DFT results

gas-phase ion-pair formation e⁻ + Hdmap → CH3CH(CH2)OH⁺ (rearranged) + NMe2⁻ + e⁻, parent molecule: 1-dimethylamino-2-propanol by CCSD(T)//ωB97X-D3(BJ) (remark: not checked against measurements) => thermochemical onset at 0 K 8.81 eV
C (carbon) (Fd-3m), C vacancy paired with a H interstitial (V_C–H_i), charge -2, spin 1/2, about Cs symmetry, nucleus: C with 1 H at 1.10 Å and 3 C at 1.51 to 1.52 Å, 2.71 Å from the atom with the most spin by r²SCAN on HSE06 geometries => Voronoi atomic spin population ρ -0.002 electrons
free-standing (100) film of 4 cation layers cut from body-centred tetragonal (P42/mnm) GaN, indices based on a 5.5 × 5.5 × 3.2 Å unit cell, bare surfaces by LDA on r²SCAN+rVV10 geometries (remark: not checked against measurements) => surface energy γ (mean of both faces) 1.32 J/m^2, formation energy E_f with respect to bulk wurtzite (P63mc) 484.9 meV per cation, energy of the crystal that it was cut from relative to the bulk wurtzite (P63mc) phase 124.9 meV per cation, absolute value of the vacuum-level discontinuity across the film 0.00 eV
SiOCH model surface of methylated a-SiO2 (2.8 Si-CH3/nm², 1.4 OH/nm²), 1,2,4-triazole adsorbed, slab cell with a surface area of 1.45 nm² by transition-state theory on ωB97M-V//r²SCAN+rVV10 (remark: not checked against measurements; one patch of a glass that a learned potential made; the slab may have a lower form) => Arrhenius E_des for intact molecular desorption at 250 °C 0.89 eV, log10 of the molecular desorption rate constant in s⁻¹ at 150 °C 6.7, log10 of the molecular desorption rate constant in s⁻¹ at 250 °C 8.7, log10 of the molecular desorption rate constant in s⁻¹ at 350 °C 10.1, log10 of the molecular desorption rate constant in s⁻¹ at 450 °C 11.0
non-crystalline In–Ga–Zn oxide with [In]:[Ga]:[Zn] = 1:1:2, In atom (bonded to 6 O; 2.58 Å from the defect) at interstitial H (charge +1; as a hydroxyl; nearest metals Zn at 2.2 Å, Zn at 2.5 Å, In at 2.6 Å, In at 2.8 Å and In at 2.8 Å) by HSE06 on r²SCAN geometries (remark: such values missed their lab check, which had only other elements; a learned potential made the glass; the sign means little, as η is near 1) => ¹¹⁵In C_Q 141 MHz
monoclinic HfO2 (P21/c), C on Hf's site, charge -4, C relaxed off the site, like an interstitial beside a vacancy, no free-carrier scattering, 1e20 defects/cm³ by r²SCAN + T-matrix and Boltzmann transport (remark: this method missed its lab check on dopants that give free carriers; the host's anharmonic force constants fit less well than usual) => mode-averaged phonon scattering rate at 1.5 THz due solely to defect-induced mass disorder 0.86 ns⁻¹, mode-averaged phonon scattering rate at 2 THz due solely to defect-induced mass disorder 2.6 ns⁻¹, mode-averaged phonon scattering rate at 3 THz due solely to defect-induced mass disorder 14 ns⁻¹, mode-averaged phonon scattering rate at 4 THz due solely to defect-induced mass disorder 39 ns⁻¹, mode-averaged phonon scattering rate at 6 THz due solely to defect-induced mass disorder 52 ns⁻¹, mode-averaged phonon scattering rate at 8 THz due solely to defect-induced mass disorder 16 ns⁻¹
elemental silicon-I, In_i migration, path: the lowest for long-range travel, charge +1 by DFT-PBEsol => activation energy for migration 1.10 eV
the reaction Me-amd* + O* → CH3NC(CH3)NCH2* + OH* on Rh(111), Me-amd: N,N'-dimethylacetamidinate by r²SCAN+rVV10//rev-vdW-DF2 (remark: the same calculation in rev-vdW-DF2 missed its lab check; the slab's lower magnetic state isn't used) => E_act vs. separately adsorbed reactants 1.19 eV
non-crystalline In–Ga–Zn oxide with [In]:[Ga]:[Zn] = 5:1:6, In atom (neighbours O at 2.12, 2.14, 2.16, 2.16 and 2.22 Å; nearest metal Zn at 3.05 Å; 2.89 Å from the defect) at interstitial H (charge +1; as a hydroxyl; nearest metals Zn at 2.6 Å, Ga at 2.7 Å, Zn at 2.8 Å, Zn at 2.8 Å and In at 2.9 Å) by LAK ΔSCF on r²SCAN geometries (remark: not checked against measurements; a learned potential made the glass; without the cell's charged background, about 0.2 eV higher per unit of positive charge) => In 3d binding energy relative to the average for indium in the defect-free film 0.97 eV
Ni-site Cl at the [1-10] symmetric tilt Σ3 (112) grain boundary in CsCl-type NiAl, energetically preferred site, 0.80 nm² of boundary area per solute atom by DFT-r2SCAN => shortest Cl-Ni distance from the solute 2.20 Å, shortest Cl-Al distance from the solute 2.44 Å, Cl solute Voronoi volume 13.7 Å^3
Li2AuGa (F-43m) by DFT-PBEsol (remark: not checked against measurements) => spin-summed Fermi surface area 34.5 Å⁻², mean Fermi velocity vF 10.8 ×10⁵ m/s, N(EF) 0.295 states/(eV atom)
unsupported ultrathin film of rutile-phase GeO2 (P42/mnm) consisting of 4 cation planes parallel to (110), 1 adsorbed H2O per face in a 2×1 cell (36 Å²) by one-shot HSE06 on r²SCAN+rVV10 orbitals and geometries (remark: not checked against measurements; sensitive to the arrangement of H) => ionisation energy change ΔIE from the bare film (bulk band-edge reference, two-face average) -1.16 eV